DFT results

At the PBEsol+D3(BJ) level, a (100)-oriented film of Ba₂MgAsSb (≈10-Å-thick layer, indices in the ordered crystal's lattice basis) shows an IP of 3.1 eV.

According to DFT (r2SCAN), Ta_Nb in ScNbO₄ (space group Pnc2, No. 30) (on 1 of 8 sublattice sites) (remark: doubtful) has a substitution energy E_sub of -0.7 eV.

According to DFT-PBEsol, As_In in chalcopyrite AgInSe₂ (space group I-42d, No. 122) (on 1 of 8 sublattice sites) has a substitution energy E_sub of 1.9 eV.

According to AM05, Ga4AlP5 (space group R3m) (remark: doubtful: it includes the strain energy of another functional's geometry) has a formation energy of -0.4 eV per atom.

At the DFT-PBEsol level, CaV₂B₆ (space group Immm, No. 71) shows a bulk modulus K of 209 GPa.

According to DFT-PBEsol, ScAuCuGa (space group F-43m, No. 216) has a D(E) averaged from about 0.4 eV below to about 0.4 eV above EF of 0.360 states/eV per atom.

At the BEEF-vdW level, Ta_Mg (3-fold site) in Mg₃BN₃ (space group P6₃/mmc, No. 194) (on 1 of 24 sublattice sites) (remark: doubtful: the moment doesn't fit the electron count, so bands are partly filled on this k-mesh) shows a total spin magnetic moment of the cell of 2.002 Bohr magnetons and a highest spin moment of any atom of 0.977 Bohr magnetons.

At the hybrid DFT (HSE06) level, a neutral Te-on-Zn antisite (next to 1 S, 1 Se and 2 Te) in Zn8SSeTe6 (space group Pmm2) (32-atom cell, from the pure elements) (remark: doubtful: it includes the strain energy of another functional's geometry) shows an E_f of 3.6 eV.

According to PET-OMat-S (machine-learned potential), Ir₃Co₄(001) (space group I4/mmm, No. 139) (12.2 Å thick layer) has a γ_surf of 2.6 J m⁻².

At the HSE06+D3(BJ) level, H_O (site 3 of 3) in β-SeO₂ (on 1 of 16 sublattice sites) shows a computed HOMO-LUMO energy gap ΔEHL of 1.597 eV, a total spin magnetic moment of the cell of 1 Bohr magnetons and a highest spin moment of any atom of 0.204 Bohr magnetons.

According to DFT (r2SCAN), V_Ge⁰ (site 2 of 2) in YGe₂TaO₈ (space group I-4m2, No. 119) (supercell of 36 atoms) has a computed largest eigenvalue gap in the neighborhood of the Fermi level of 2.631 eV and a computed HOMO-LUMO energy gap ΔEHL of 2.631 eV.

According to N12, NaCuP6O16 (space group C2/m) has an average volume per atom of 12 Å³/atom.

At the DFT (r2SCAN) level, In₅PAs₄(110) (space group I4/mmm, No. 139) (11.2 Å thick layer) shows a mean distance to the closest neighbouring atom of 2.755 angstrom, a vertical distance between the film's topmost and bottommost nuclei of 8.669 angstrom and a shortest interatomic distance d_min of 2.672 angstrom.

According to DFT (r2SCAN), orthorhombic LaYbO₃(100) (space group Pnma, No. 62) (9.0 Å thick layer) has a mean distance to the closest neighbouring atom of 2.208 angstrom, a vertical distance between the film's topmost and bottommost nuclei of 7.633 angstrom and a shortest interatomic distance d_min of 2.113 angstrom.

At the DFT (r2SCAN) level, IrCo₄Cu₃Al₈ (space group Pmm2, No. 25) shows a D(E) averaged from about 0.4 eV below to about 0.4 eV above EF of 0.282 states/eV per atom, a spin polarization around the Fermi energy of 9.07 % and a highest spin moment of any atom of 1.014 Bohr magnetons.

At the hybrid DFT (HSE06) level, Mg substituting for Pd in PdAl (space group P213) (12.5% Mg) shows a D(E) averaged from about 0.4 eV below to about 0.4 eV above EF of 0.172 states/eV per atom.

At the DFT-PBEsol level, tetrataenite (FeNi) shows a unit cell dimension a of 2.466 angstrom, a unit-cell parameter c of 3.534 angstrom, a theoretical density of 8.848 g/cm3, a mean distance to the closest neighbouring atom of 2.466 angstrom and a shortest interatomic distance d_min of 2.466 angstrom. Measurements on FeNi (P4/mmm) find a = 2.533, c = 3.582 Å (tetrataenite, tetraauricupride type, primitive tetragonal cell, Z=1). Measurements on FeNi (tetrataenite, P4/mmm) find a density of 8.275 g/cm³ (calculated from cell).

According to hybrid DFT (HSE06), Xeᵢ⁰ in BaOs₄Sb₁₂ skutterudite (supercell of 34 atoms) (remark: doubtful: the cell, or its vacuum, may be too small for this result) has a D(E) averaged from about 0.4 eV below to about 0.4 eV above EF of 0.233 states/eV per atom.

At the PET-OMat-S (machine-learned potential) level, Nb_V (next to 4 Al and 8 V) in V₅Al₃ (space group C2/m, No. 12) (on 1 of 20 sublattice sites) shows a substitution energy E_sub of 0.1 eV.

According to DFT (r2SCAN), MgZn₅STe₅ (space group Pm, No. 6) has a formation energy of -0.7 eV per atom.

At the DFT-PBEsol level, ScInN₂ (space group Pmc2₁, No. 26) shows an average volume per atom of 15 Å³/atom.

According to DFT (r2SCAN), YNiZnSi₂(100) (space group I-4m2, No. 119) (3.9 Å thick layer) has an E_vac − EF of 3.8 eV.

According to HSEsol, CuTa₂O₆(100) (space group Imm2, No. 44) (8.5 Å thick layer) (remark: doubtful: it includes the strain energy of another functional's geometry) has a γ_surf of 1.2 J m⁻².

At the vdW-DF-cx level, KNa₂P(110) (space group Fm-3m, No. 225) (7.6 Å thick layer) shows an IP of 3.2 eV.

According to DFT (r2SCAN), KBaHgSb(110) (space group F-43m, No. 216) (8.7 Å thick layer) has an EA of 2.4 eV.

At the r2SCAN+D3(BJ)-ATM level, Hf_Sc in Rb₂YScSe₄ (space group P2/m, No. 10) (on 1 of 4 sublattice sites) (remark: doubtful) shows a total spin magnetic moment of the cell of 0.309 Bohr magnetons and a highest spin moment of any atom of 0.057 Bohr magnetons.

According to hybrid DFT (HSE06), In_Bi (next to 8 Bi and 4 Sr) in SrCaBi₆ (space group P4/mmm, No. 123) (on 1 of 24 sublattice sites) (remark: doubtful: it includes the strain energy of another functional's geometry) has a substitution energy E_sub of 0.0 eV.

At the MACE-MPA-0 (machine-learned potential) level, Hf5MnFe4 (space group P4/mmm) shows a stiffness matrix element C44 of 81.69 GPa, a ν_VRH of 0.252, an isotropic aggregate VP of 4.639 km s⁻¹, a polycrystalline shear wave velocity of 2.673 km s⁻¹ and a Debye temperature (elastic) of 354.5 K.

According to MACE-MPA-0 (machine-learned potential), V_Ru⁰ (next to 1 C and 2 N) in Mo₂Ru₂CN (space group Pm, No. 6) (36-site supercell, all Δμ = 0 relative to the elemental phases) has an E_f of 0.9 eV.

According to SG4, SrHN(010) (space group Pnma, No. 62) (9.7 Å thick layer) has an EA of 1.5 eV.

At the r2SCAN+rVV10 level, Zn_In in HgInCl (space group I4/mmm, No. 139) (on 1 of 10 sublattice sites) shows a substitution energy E_sub of 0.9 eV.

At the DFT (r2SCAN) level, Hf substituting for V in Sr3V2O8 (space group R-3m) (1 in 4) shows a total spin magnetic moment of the cell of 1 Bohr magnetons and a highest spin moment of any atom of 0.242 Bohr magnetons.